| crystal | space group | system | functional | remark | result |
|---|---|---|---|---|---|
| Fe4RuCoAl6 | Cmmm | - | r²SCAN | - | mean atomic volume 12.1 Å³ per atom |
| Mo$_2$YSi$_2$C | #123 | neutral point defect V$_{Y}$, supercell of 48 atoms | DFT-LDA | - | mean density of states in a window of roughly ±0.4 eV centred on E$_F$ 0.534 states/eV per atom |
| RbBS$_3$ | #14 | - | HISS | - | calculated energy gap 4.04 eV |
| Y4Zr3O12 | P-1 | S substituting for O (site 1 of 6), 1 in 24 | revPBE0 | - | calculated largest energy gap near the Fermi level 5.798 eV; calculated E$_{LUMO}$ − E$_{HOMO}$ 5.798 eV |
| Rh$_4$SrP$_3$ | #123 | point defect Se$_{P}$ (4-fold site), site fraction 1/12 | r²SCAN | - | lattice constant a 3.924 Å; unit-cell edge length c 8.750 Å; average distance from the dopant site to its 4 nearest neighbors 2.521 Å; volume change per atom 1.184 % |
| Nb$_6$CN$_2$(10-10) surface | #162 | thickness t = 13.8 Å | rev-vdW-DF2 | - | calculated energy gap 0.00 eV |
| ScSbSe$_3$ | #160 | - | r2SCAN+D3(BJ) | - | calculated energy gap 1.11 eV |
| AlGa$_7$SiAs$_7$ | #1 | closely spaced dopants | r2SCAN+D3(BJ)-ATM | doubtful | defect–defect interaction energy (negative if attractive) -0.016 eV |
| FeNaH$_3$ | #194 | - | r²SCAN | - | mean density of states in a window of roughly ±0.2 eV centred on E$_F$ 0.327 states/eV per atom; spin polarization near E$_F$ -55.73 %; largest local spin magnetic moment μ$_{spin}$ 2.093 μB |
| La$_2$MgSi$_2$ | #127 | neutral point defect V$_{La}$, supercell of 30 atoms | OFR2 | - | mean density of states in a window of roughly ±0.4 eV centred on E$_F$ 0.539 states/eV per atom |
| Sr2AlSbO6 | Fm-3m | neutral Sb vacancy, 40-atom cell | B3LYP | - | calculated largest energy gap near the Fermi level 3.235 eV; largest local spin magnetic moment μ$_{spin}$ 0.563 μB |
| Sn$_3$PdLa$_3$Ge$_2$(10-10) surface | #189 | thickness t = 13.2 Å | HSE | doubtful: the cells may differ in a second way, such as a distortion that only some of them made, so their differences needn't come from the stated change | mean density of states in a window of roughly ±0.2 eV centred on E$_F$ 0.381 states/eV per atom |
| Cu$_7$Ni$_5$ | #12 | - | GGA-PBEsol | - | mean density of states in a window of roughly ±0.4 eV centred on E$_F$ 1.175 states/eV per atom |
| Pb2SnS2Te | P-3m1 | (10-10) surface, 14.8 Å film | r²SCAN | - | specific surface energy 0.20 J m-2 |
| VNbCa$_3$O$_8$ | #8 | - | CHGNet 0.3.0 (machine-learned potential) | - | mean atomic volume 14.7 Å³ per atom |
| AuRhNb$_6$ | #200 | point defect Hf$_{Nb}$, site fraction 1/24 | r²SCAN | - | mean density of states in a window of roughly ±0.4 eV centred on E$_F$ 0.927 states/eV per atom |